DFT results

| Formula | System | Theory | Result |
|---|---|---|---|
| gaseous ZnHF | name: fluorohydridozinc | ωB97M-V without VV10//ωB97X-D3(BJ) | magnitude of the dipole moment 2.20 D |
| gaseous NiHI | - | PBE0-D3(BJ) | magnitude of the dipole moment 1.86 D; E(HOMO) -7.71 eV; calculated frontier orbital energy gap 3.56 eV; ZPE 15.0 kJ/mol; absolute entropy at 298 K (standard state) 288 J/(mol K); harmonic vibrational frequency of the most intense IR band 1929 cm^-1 |
| gaseous ZrH3 | name: zirconium trihydride | ωB97M-V without VV10//ωB97X-D3(BJ) | magnitude of the dipole moment 1.21 D |
| gaseous Ti(C5Me5)(OMe)2 | name: dimethoxo(pentamethylcyclopentadienyl)titanium | ωB97M-V without VV10//ωB97X-D3(BJ) | magnitude of the dipole moment 1.62 D |
| gaseous MoO2(CH3O)Cl | - | ωB97X-D3(BJ) | permanent electric dipole moment (μ) 3.64 D |
| gaseous InFCl2 | - | PBE0-D3(BJ) | magnitude of the dipole moment 1.02 D; E(HOMO) -9.65 eV; calculated frontier orbital energy gap 6.61 eV; ZPE 10.2 kJ/mol; absolute entropy at 298 K (standard state) 337 J/(mol K); harmonic vibrational frequency of the most intense IR band 614 cm^-1 |
| gaseous MgCl(NHMe) | name: chloro(methylamido)magnesium | ωB97M-V without VV10//ωB97X-D3(BJ) | magnitude of the dipole moment 2.15 D |
| gaseous [GaCl2(OiPr)]2 | - | PBE0-D3(BJ) | magnitude of the dipole moment 0.01 D; E(HOMO) -8.95 eV; calculated frontier orbital energy gap 7.81 eV; ZPE 536.3 kJ/mol; absolute entropy at 298 K (standard state) 619 J/(mol K); harmonic vibrational frequency of the most intense IR band 975 cm^-1 |
| gaseous ZnMe(NMe2) | name: (dimethylamido)(methyl)zinc | ωB97M-V without VV10//ωB97X-D3(BJ) | magnitude of the dipole moment 0.40 D |
| gaseous Zr(OH)3 | - | PBE0-D3(BJ) | magnitude of the dipole moment 0.01 D; E(HOMO) -4.51 eV; calculated frontier orbital energy gap 3.31 eV; ZPE 96.0 kJ/mol; absolute entropy at 298 K (standard state) 359 J/(mol K); harmonic vibrational frequency of the most intense IR band 4019 cm^-1 |
| gaseous P(NH2)2 | name: diamidophosphorus | ωB97M-V without VV10//ωB97X-D3(BJ) | magnitude of the dipole moment 1.05 D |
| gaseous [BiF3]2 | - | PBE0-D3(BJ) | magnitude of the dipole moment 2.77 D; E(HOMO) -9.93 eV; calculated frontier orbital energy gap 7.46 eV; ZPE 29.8 kJ/mol; absolute entropy at 298 K (standard state) 477 J/(mol K); harmonic vibrational frequency of the most intense IR band 542 cm^-1 |